Calculated properties

EAM (force field) gives Ag₇Al (P1̄) a mean atomic volume of 17.0 Å³ per atom. r2SCAN gives LaRhGa4Si2 (P4/mmm) (on the lattice of LaRhAl4Si2) a mean nearest-neighbor separation of 2.557 Å and an avg. NN distance at the Ga site (9 neighbors) of 2.778 Å. rev-vdW-DF2 predicts that COSe (R3m) has a mean atomic volume of 23.0 Å³ per atom. PET-OMAD-S (machine-learned potential) predicts that ScGa₃Al₂N₆ (C222) has an E_form of -1.05 eV per atom.